Ca2LaRuO6 (No. 2)
functional: r2SCAN
hole eff. mass (directional harmonic avg.): 3.137 m_0
maximum atom-resolved spin moment: 2.119 μ_B

NaGaTe2 (P-4m2), on the lattice of AgGaTe2
functional: PBEsol
R at 589 nm: 24.85 %
real refractive index (589 nm): 2.914
absorption index k at 589 nm: 0.435
real refractive index (193 nm): 1.602
absorption index k at 193 nm: 2.375

CuGeF4 (No. 15), pressure: 3 GPa
functional: r2SCAN
lattice constant a: 6.912 Å
b-axis lattice constant: 10.97 Å
length of lattice vector c: 4.980 Å
crystallographic density D_x: 4.662 g/cm^3
nearest-neighbor distance averaged over all atoms: 1.925 Å
shortest F nearest-neighbour distance: 1.849 Å

Ti5TaPt6 (No. 65)
functional: PET-OMat-S (machine-learned potential)
remark: without LO-TO splitting
highest-frequency Γ mode without LO–TO splitting: 267 cm-1

CrAg5P (P4/mmm)
functional: PBEsol
remark: not the ground state
crystallographic density D_x: 8.616 g/cm^3
nearest-neighbor distance averaged over all atoms: 2.648 Å
lattice constant a: 4.190 Å
length of lattice vector c: 6.832 Å
mean radius of the first coordination shell around the silver site: 2.759 Å

YTlB2O6 (R-3)
functional: r2SCAN
volume: 11.7 Å^3/atom

Bi2InO4F (C2/m)
functional: PBEsol
energy at which optical absorption first reaches 10 per micrometre: 3.306 eV
R at 589 nm: 21.37 %
real refractive index (589 nm): 2.720
absorption index k at 589 nm: 0.002
real refractive index (193 nm): 2.115
absorption index k at 193 nm: 1.686

W2FePt9 (P4/mmm)
functional: HISS
volume: 14.9 Å^3/atom